First-principles data

Calculations on a substitutional Cl impurity at the Te site (ClTe) in BiSbTe3 in P2/m (ordered alloy, 1e Wyckoff site, Sb2Bi4 coordination, average bond length 3.23 Å, chemical potentials of the pure elements) with rev-vdW-DF2 with HSE06 band edges (remark: an unsure finite-size correction; not checked against measurements) yield a formation energy for EF in the middle of the band gap of -0.96 eV and a q minimizing the formation energy E_f(q) at EF = Eg/2 above the VBM of 1 e.
Calculations on a substitutional K impurity at the Cd site (KCd) in wurtzite CdS in P63mc (atoms exchanged with reservoirs of the pure elements) with rev-vdW-DF2 with HSE06 band edges (remark: not converged with the cell's size; not checked against measurements) yield a formation energy for EF in the middle of the band gap of 0.69 eV and a q minimizing the formation energy E_f(q) at EF = Eg/2 above the VBM of -1 e.
With hybrid DFT (HSE06), we obtain for a P interstitial (P_i) in galena (PbS) (atoms exchanged with reservoirs of the pure elements) (remark: a lower state may be missing; not checked against measurements) a formation energy for EF in the middle of the band gap of 2.49 eV, a q minimizing the formation energy E_f(q) at EF = Eg/2 above the VBM of 3 e, an energy of formation for net charge +3 with the electron chemical potential at the VBM of 1.29 eV and an energy of formation for net charge -1 with the electron chemical potential at the VBM of 3.04 eV.
With r2SCAN with HSE06 band edges, we obtain for a substitutional Cu impurity at the Al site (CuAl) in luzonite Ga0.75Al0.25As (ordered alloy, chemical potentials referenced to the elemental phases) (remark: not checked against measurements) a formation energy for EF in the middle of the band gap of 1.96 eV and a q minimizing the formation energy E_f(q) at EF = Eg/2 above the VBM of -1 e.
With r2SCAN+rVV10 with HSE06 band edges, we obtain for interstitial P in orthorhombic Sb2Se3 in Pnma (with the pure elements as reservoirs) (remark: a lower state may be missing; not checked against measurements) a formation energy for EF in the middle of the band gap of 1.28 eV and a q minimizing the formation energy E_f(q) at EF = Eg/2 above the VBM of 3 e.
Calculations on Sn on Mg's site in MgZnSe2 in P-4m2 (an ordered alloy, with the pure elements as reservoirs) with hybrid DFT (HSE06) (remark: not checked against measurements) yield a formation energy for EF in the middle of the band gap of 3.04 eV, a q minimizing the formation energy E_f(q) at EF = Eg/2 above the VBM of 2 e, an energy of formation for net charge +2 with the electron chemical potential at the VBM of 0.10 eV, an energy of formation for net charge +1 with the electron chemical potential at the VBM of 1.60 eV and an energy of formation for net charge 0 with the electron chemical potential at the VBM of 3.40 eV.
With r2SCAN with HSE06 band edges, we obtain for a Fe interstitial (Fe_i) in ordered Mg0.125Zn0.875Se in F-43m (ordered alloy, chemical potentials referenced to the elemental phases) (remark: a lower state may be missing; not checked against measurements) a formation energy for EF in the middle of the band gap of 2.19 eV and a q minimizing the formation energy E_f(q) at EF = Eg/2 above the VBM of 1 e.
Calculations on a Pt interstitial (Pt_i) in A-type La2O3 (atoms exchanged with reservoirs of the pure elements) with rev-vdW-DF2 with HSE06 band edges (remark: a lower state may be missing; not checked against measurements) yield a formation energy for EF in the middle of the band gap of 3.88 eV and a q minimizing the formation energy E_f(q) at EF = Eg/2 above the VBM of 0.00 e.
Calculations on a P interstitial (P_i) in sphalerite-type CdTe (atoms exchanged with reservoirs of the pure elements) with r2SCAN+rVV10 with HSE06 band edges (remark: a lower state may be missing; not checked against measurements) yield a formation energy for EF in the middle of the band gap of 2.56 eV and a q minimizing the formation energy E_f(q) at EF = Eg/2 above the VBM of 1 e.
Calculations on a substitutional Ag impurity at the Mg site (AgMg) in Al2MgO4 spinel in Fd-3m (atoms exchanged with reservoirs of the pure elements) with hybrid DFT (HSE06) (remark: not checked against measurements) yield a formation energy for EF in the middle of the band gap of 6.66 eV, a q minimizing the formation energy E_f(q) at EF = Eg/2 above the VBM of -1 e, an energy of formation for net charge +2 with the electron chemical potential at the VBM of 5.99 eV, an energy of formation for net charge +1 with the electron chemical potential at the VBM of 6.40 eV, an energy of formation for net charge 0 with the electron chemical potential at the VBM of 7.67 eV and an energy of formation for net charge -1 with the electron chemical potential at the VBM of 10.25 eV.
Calculations on Pt on Ce's site in ceria (CeO2) in Fm-3m (with the pure elements as reservoirs) with rev-vdW-DF2 with HSE06 band edges (remark: not checked against measurements) yield a formation energy for EF in the middle of the band gap of 11.16 eV and a q minimizing the formation energy E_f(q) at EF = Eg/2 above the VBM of 0.00 e.
With hybrid DFT (HSE06), we obtain for a substitutional Ir impurity at the Zn site (IrZn) in sphalerite (ZnS) (atoms exchanged with reservoirs of the pure elements) (remark: a hybrid suits this metal reservoir poorly; not checked against measurements) a formation energy for EF in the middle of the band gap of 3.43 eV, a q minimizing the formation energy E_f(q) at EF = Eg/2 above the VBM of 0.00 e, an energy of formation for net charge +2 with the electron chemical potential at the VBM of 2.17 eV, an energy of formation for net charge +1 with the electron chemical potential at the VBM of 2.49 eV, an energy of formation for net charge 0 with the electron chemical potential at the VBM of 3.43 eV and an energy of formation for net charge -1 with the electron chemical potential at the VBM of 6.01 eV.
Calculations on a substitutional Pb impurity at the Al site (PbAl) in ordered In0.125Al0.875N in Cm (ordered compound, not a random alloy, Wyckoff site 2a, 4 × N at d_avg = 1.91 Å, Δμi = 0 for every element i (relative to the pure element)) with rev-vdW-DF2 with HSE06 band edges (remark: not checked against measurements) yield a formation energy for EF in the middle of the band gap of 5.79 eV and a q minimizing the formation energy E_f(q) at EF = Eg/2 above the VBM of 1 e.
Calculations on a Pt interstitial (Pt_i) in γ-InSe in R3m (atoms exchanged with reservoirs of the pure elements) with r2SCAN+rVV10 with HSE06 band edges (remark: a lower state may be missing; not checked against measurements) yield a formation energy for EF in the middle of the band gap of 0.48 eV and a q minimizing the formation energy E_f(q) at EF = Eg/2 above the VBM of 0.00 e.
Calculations on a substitutional B impurity at the Zn site in ordered Mg0.25Zn0.75Se in P-43m (atomically ordered alloy, each species in equilibrium with its pure elemental phase) with hybrid DFT (HSE06) (remark: not checked against measurements) yield a formation energy for EF in the middle of the band gap of 2.52 eV, a q minimizing the formation energy E_f(q) at EF = Eg/2 above the VBM of 1 e and an energy of formation for net charge +1 with the electron chemical potential at the VBM of 1.20 eV.
Calculations on a substitutional Pt impurity at the Mg site (PtMg) in ordered Mg0.5Zn0.5O in Pmc21 (ordered alloy, chemical potentials referenced to the elemental phases) with hybrid DFT (HSE06) (remark: a hybrid suits this metal reservoir poorly; not checked against measurements) yield a formation energy for EF in the middle of the band gap of 7.45 eV, a q minimizing the formation energy E_f(q) at EF = Eg/2 above the VBM of 1 e, an energy of formation for net charge +2 with the electron chemical potential at the VBM of 4.21 eV, an energy of formation for net charge +1 with the electron chemical potential at the VBM of 5.52 eV, an energy of formation for net charge 0 with the electron chemical potential at the VBM of 7.65 eV and an energy of formation for net charge -1 with the electron chemical potential at the VBM of 10.54 eV.
Calculations on a substitutional Sr impurity at the As site (SrAs) in As2Se3 in C2/m (at the 4i position with 3 Se nearest neighbours, average bond length 2.47 Å, with elemental reservoirs) with rev-vdW-DF2 with HSE06 band edges (remark: not checked against measurements) yield a formation energy for EF in the middle of the band gap of -3.22 eV and a q minimizing the formation energy E_f(q) at EF = Eg/2 above the VBM of -1 e.
Calculations on an Au interstitial (Au_i) in α-Ga2O3 (atoms exchanged with reservoirs of the pure elements) with rev-vdW-DF2 with HSE06 band edges (remark: a lower state may be missing; not checked against measurements) yield a formation energy for EF in the middle of the band gap of 6.80 eV and a q minimizing the formation energy E_f(q) at EF = Eg/2 above the VBM of 1 e.
Calculations on interstitial W in Ga7AlAs8 in F-43m (an ordered alloy, with the pure elements as reservoirs) with rev-vdW-DF2 with HSE06 band edges (remark: a lower state may be missing; not checked against measurements) yield a formation energy for EF in the middle of the band gap of 4.74 eV and a q minimizing the formation energy E_f(q) at EF = Eg/2 above the VBM of 1 e.
Calculations on a substitutional Bi impurity at the P site (BiP) in cubic BP (atoms exchanged with reservoirs of the pure elements) with hybrid DFT (HSE06) (remark: not checked against measurements) yield a formation energy for EF in the middle of the band gap of 4.04 eV, a q minimizing the formation energy E_f(q) at EF = Eg/2 above the VBM of 0.00 e and an energy of formation for net charge 0 with the electron chemical potential at the VBM of 4.04 eV.
Calculations on a Co interstitial (Co_i) in rhombohedral Bi2Te3 (atoms exchanged with reservoirs of the pure elements) with hybrid DFT (HSE06) (remark: a lower state may be missing; a hybrid suits this metal reservoir poorly; not checked against measurements) yield a formation energy for EF in the middle of the band gap of 0.11 eV, a q minimizing the formation energy E_f(q) at EF = Eg/2 above the VBM of 2 e, an energy of formation for net charge +2 with the electron chemical potential at the VBM of -0.75 eV and an energy of formation for net charge +1 with the electron chemical potential at the VBM of -0.31 eV.
Calculations on a substitutional Nb impurity at the La site (NbLa) in rhombohedral perovskite AlLaO3 (atoms exchanged with reservoirs of the pure elements) with rev-vdW-DF2 with HSE06 band edges (remark: not checked against measurements) yield a formation energy for EF in the middle of the band gap of 5.08 eV and a q minimizing the formation energy E_f(q) at EF = Eg/2 above the VBM of 2 e.
With rev-vdW-DF2 with HSE06 band edges, we obtain for Ru on Pb's site in rock-salt PbSe in Fm-3m (with the pure elements as reservoirs) (remark: not checked against measurements) a formation energy for EF in the middle of the band gap of 2.75 eV and a q minimizing the formation energy E_f(q) at EF = Eg/2 above the VBM of 1 e.
With rev-vdW-DF2 with HSE06 band edges, we obtain for gold at the tellurium position in alpha-tellurium dioxide (each chemical potential set to the energy per atom of the pure element) (remark: not checked against measurements) a formation energy for EF in the middle of the band gap of 3.24 eV and a q minimizing the formation energy E_f(q) at EF = Eg/2 above the VBM of -1 e.
With r2SCAN with HSE06 band edges, we obtain for a substitutional Ce impurity at the Ga site (CeGa) in CuAu-I Ga0.5Al0.5As (ordered alloy, chemical potentials referenced to the elemental phases) (remark: not checked against measurements) a formation energy for EF in the middle of the band gap of 0.01 eV and a q minimizing the formation energy E_f(q) at EF = Eg/2 above the VBM of 0.00 e.
Calculations on Zr on Al's site in Al8SbAs7 in F-43m (an ordered alloy, on the 16e site with 4 As neighbours at a mean 2.48 Å, with the pure elements as reservoirs) with rev-vdW-DF2 with HSE06 band edges (remark: not checked against measurements) yield a formation energy for EF in the middle of the band gap of 0.83 eV and a q minimizing the formation energy E_f(q) at EF = Eg/2 above the VBM of 1 e.
With r2SCAN+rVV10 with HSE06 band edges, we obtain for Te on Se's site in GeAsSe in Pnna (with the pure elements as reservoirs) (remark: not checked against measurements) a formation energy for EF in the middle of the band gap of 0.55 eV and a q minimizing the formation energy E_f(q) at EF = Eg/2 above the VBM of 0.00 e.
With hybrid DFT (HSE06), we obtain for P on O's site in Aurivillius-phase SrBi2Ta2O9 in Cmc21 (on the 8b site with 1 Ta neighbours at a mean 1.89 Å, with the pure elements as reservoirs) (remark: an unsure finite-size correction; not checked against measurements) a formation energy for EF in the middle of the band gap of -4.75 eV, a q minimizing the formation energy E_f(q) at EF = Eg/2 above the VBM of 7 e and an energy of formation for net charge +7 with the electron chemical potential at the VBM of -17.90 eV.
With r2SCAN with HSE06 band edges, we obtain for a Pt interstitial (Pt_i) in C-type Dy2O3 (atoms exchanged with reservoirs of the pure elements) (remark: a lower state may be missing; the guest's 4f shell is frozen; not checked against measurements) a formation energy for EF in the middle of the band gap of 3.78 eV and a q minimizing the formation energy E_f(q) at EF = Eg/2 above the VBM of 0.00 e.
With r2SCAN+rVV10 with HSE06 band edges, we obtain for a substitutional Sc impurity at the Mo site (ScMo) in rhombohedral MoS2 (atoms exchanged with reservoirs of the pure elements) (remark: not checked against measurements) a formation energy for EF in the middle of the band gap of -0.34 eV and a q minimizing the formation energy E_f(q) at EF = Eg/2 above the VBM of -1 e.
With rev-vdW-DF2 with HSE06 band edges, we obtain for Pd on Ti's site in rhombohedral BaTiO3 in R3m (with the pure elements as reservoirs) (remark: not checked against measurements) a formation energy for EF in the middle of the band gap of 8.74 eV and a q minimizing the formation energy E_f(q) at EF = Eg/2 above the VBM of 0.00 e.
Calculations on a Pd interstitial (Pd_i) in t-Te (atoms exchanged with reservoirs of the pure elements) with rev-vdW-DF2 with HSE06 band edges (remark: an unsure finite-size correction; a lower state may be missing; not checked against measurements) yield a formation energy for EF in the middle of the band gap of 0.20 eV and a q minimizing the formation energy E_f(q) at EF = Eg/2 above the VBM of 0.00 e.